DFT results

| compound | space group | theory | mean bond length at the Sb site for 4-fold coordination [angstrom] |
|---|---|---|---|
| Au4In4SnSb3 | Amm2 | DFT-r2SCAN | 2.924 |